Simulation summary

monoclinic hafnium dioxide, Ta–N defect pair (Ta_Hf–N_O), charge -1, spin 1/2, on the O site with 4 Hf at a mean 2.20 Å, about C1 symmetry, nucleus: O with 3 Hf at 2.14 to 2.22 Å and 1 Ta at 2.18 Å, 2.18 Å from the atom with the most spin | HSE | principal ¹⁷O hyperfine value (smallest in size): 4.51 MHz | principal ¹⁷O hyperfine value (middle in size): 7.37 MHz | principal ¹⁷O hyperfine value (largest in size): -9.83 MHz | core-polarization part of the isotropic ¹⁷O hyperfine coupling: 2.33 MHz
Ti-doped polar orthorhombic HfO2 (Pca2₁) with Ti on 6.25% of cation sites, lattice-matched to the polar phase's (001) plane under +2% biaxial strain, own minimum-energy orientation, cation disorder from a single Hf30Ti2O64 SQS | r²SCAN (remark: not checked against measurements) | shortest edge of the pseudocubic cell: 4.969 Å | middle edge of the pseudocubic cell: 5.111 Å | longest edge of the pseudocubic cell: 5.347 Å
low-density non-crystalline InGaZnO4 (mass density 5.24 g/cm³), O atom (neighbours Ga at 1.81 Å (which has 4 O), In at 2.06 Å (5 O), In at 2.11 Å (6 O); 2.13 Å from the defect) at an O vacancy (charge +2; the missing O was bonded to 1 In, 1 Ga and 1 Zn; nearest metals Ga at 2.4 Å, In at 2.5 Å, Zn at 2.6 Å, Ga at 2.8 Å and Zn at 3.3 Å) | r2SCAN with a full core hole (remark: such values missed their lab check; a learned potential made the glass) | shift of the onset of the O K-edge absorption (relative to the same atom without the defect): 0.70 eV | shift of the centroid of the O K-edge absorption (relative to the same atom without the defect): 0.00 eV
tantalum diboride [P6/mmm], vacancy-mediated migration of Ru, Ta-site substitutional–vacancy pair, vacancy also on the Ta site | r²SCAN (remark: not checked against measurements; the ideal crystal is unstable in this method) | solute-vacancy binding energy (positive if they attract): -0.02 eV